First-principles data

When the neutral V_Ti defect (next to 4 C and 2 N) in Ti2CN (space group P4/mmm, tetragonal) (32-atom simulation cell, with respect to the elemental phases) is calculated with MACE-MPA-0 (machine-learned potential), the defect formation energy is 6.43 eV.

When the (11-20) facet of ordered Cd0.2Zn0.8S0.8Te0.2 (space group R3m, rhombohedral) (d_slab = 8.0 Å) is calculated with PBE+D3(BJ) (remark: doubtful: it includes the strain energy of another functional's geometry), the surface energy is 0.51 J/m2.